Calculated properties

crystal; symmetry; system; method; average DOS within approximately ±0.4 eV of the Fermi level [states/eV per atom]
Sn5SiGe6; No. 1; Bi on the Sn site (next to 3 Ge and 1 Sn), sublattice concentration 1/10; HSE06; 0.141
V3Ga2N; No. 213; Cl on the N site, sublattice concentration 1/4; mBEEF; 0.668
V12AlSn3; No. 202; -; OFR2; 1.259
Sc2SbSe; No. 187; Sn on the Sb site, sublattice concentration 1/12; PBEsol; 0.523